a-Nb0.56Ta0.29La0.15O2.35 by r²SCAN with HSE06's shift (remark: a learned potential made the glass) → calculated Tauc gap 4.35 eV, index of refraction at 633 nm 2.094
amorphous lanthanum hafnium oxynitride (Hf/(La+Hf) = 0.46, N/(N+O) = 0.15) by r²SCAN with HSE06's shift (remark: a learned potential made the glass) → calculated Tauc gap 4.01 eV, index of refraction at 633 nm 2.170
a-Si0.81Y0.19O1.91 by r²SCAN with HSE06's shift (remark: a learned potential made the glass) → calculated Tauc gap 6.82 eV, index of refraction at 633 nm 1.575
amorphous yttrium silicon oxynitride (Si/(Y+Si) = 0.2, N/(N+O) = 0.12) by r²SCAN with HSE06's shift (remark: a learned potential made the glass) → calculated Tauc gap 4.22 eV, index of refraction at 633 nm 1.988
amorphous silicon aluminum oxynitride (Al/(Si+Al) = 0.45, N/(N+O) = 0.31) by r²SCAN with HSE06's shift (remark: a learned potential made the glass) → calculated Tauc gap 5.42 eV, index of refraction at 633 nm 1.734
a-Ge0.92Si0.08O2 by r²SCAN with HSE06's shift (remark: a learned potential made the glass) → calculated Tauc gap 4.94 eV, index of refraction at 633 nm 1.602
a-Sn0.14Ge0.29Se0.57 by r²SCAN with HSE06's shift (remark: a learned potential made the glass; this method failed a lab check: Tauc gap, between like materials) → calculated Tauc gap 1.32 eV
a-Si0.65Na0.35O1.48 by r²SCAN with HSE06's shift (remark: a learned potential made the glass) → calculated Tauc gap 5.82 eV, index of refraction at 633 nm 1.490
a-Al0.46Si0.39Hf0.15O1.77 by r²SCAN with HSE06's shift (remark: a learned potential made the glass) → calculated Tauc gap 6.15 eV, index of refraction at 633 nm 1.652
a-Si0.13Sb0.2Te0.35Se0.32 by r²SCAN with HSE06's shift (remark: a learned potential made the glass; this method failed a lab check: Tauc gap, between like materials) → calculated Tauc gap 1.08 eV
a-Ti0.61Hf0.31Pb0.08O1.92 by r²SCAN with HSE06's shift (remark: a learned potential made the glass) → calculated Tauc gap 3.92 eV, index of refraction at 633 nm 2.313
amorphous Hf53Sc47 oxynitride with 13% N by r²SCAN with HSE06's shift (remark: a learned potential made the glass) → calculated Tauc gap 4.08 eV, index of refraction at 633 nm 2.195
amorphous hafnium aluminum yttrium oxynitride (Al/(Hf+Al+Y) = 0.3, Y/(Hf+Al+Y) = 0.14, N/(N+O) = 0.22) by r²SCAN with HSE06's shift (remark: a learned potential made the glass) → calculated Tauc gap 3.88 eV, index of refraction at 633 nm 2.102
amorphous Zr67Hf17Ba16 oxynitride with 27% N by r²SCAN with HSE06's shift (remark: a learned potential made the glass) → calculated Tauc gap 3.43 eV, index of refraction at 633 nm 2.289
a-Al0.95Sr0.05O1.48 by r²SCAN with HSE06's shift (remark: a learned potential made the glass) → calculated Tauc gap 5.46 eV, index of refraction at 633 nm 1.683
a-Ge0.15Te0.5S0.35 by r²SCAN with HSE06's shift (remark: a learned potential made the glass; this method failed a lab check: Tauc gap, between like materials) → calculated Tauc gap 0.825 eV
amorphous silicon calcium oxynitride (Ca/(Si+Ca) = 0.38, N/(N+O) = 0.18) by r²SCAN with HSE06's shift (remark: a learned potential made the glass) → calculated Tauc gap 5.72 eV, index of refraction at 633 nm 1.691
a-Al0.6Bi0.4O1.5 by r²SCAN with HSE06's shift (remark: a learned potential made the glass) → calculated Tauc gap 3.78 eV, index of refraction at 633 nm 2.068
amorphous Al53Y47 oxynitride with 35% N by r²SCAN with HSE06's shift (remark: a learned potential made the glass) → calculated Tauc gap 3.88 eV, index of refraction at 633 nm 2.030
a-Al0.53Nb0.47O1.97 by r²SCAN with HSE06's shift (remark: a learned potential made the glass) → calculated Tauc gap 4.38 eV, index of refraction at 633 nm 1.981
67.7SnO$_2$·7.5Ga$_2$O$_3$·15.1WO$_3$·9.7SiO$_2$ glass by r²SCAN with HSE06's shift (remark: a learned potential made the glass) → calculated Tauc gap 3.30 eV, index of refraction at 633 nm 1.980
a-Hf0.7Al0.24Zr0.06O1.88 by r²SCAN with HSE06's shift (remark: a learned potential made the glass) → calculated Tauc gap 5.52 eV, index of refraction at 633 nm 2.031
a-Ta0.51Ba0.23Si0.15Zr0.11O2.02 by r²SCAN with HSE06's shift (remark: a learned potential made the glass) → calculated Tauc gap 5.07 eV, index of refraction at 633 nm 1.919
a-Ta0.5Hf0.28Al0.22O2.14 by r²SCAN with HSE06's shift (remark: a learned potential made the glass) → calculated Tauc gap 4.86 eV, index of refraction at 633 nm 2.025